When (tert-butyl)phosphine adsorbed on buckled-dimer p(2×2) phase of the clean (100) face of germanium (in-plane cell area 1.28 nm²) is calculated with r2SCAN+rVV10, the shortest adsorbate–surface P–Ge distance (P of the adsorbate, Ge of the surface) is 2.37 Å.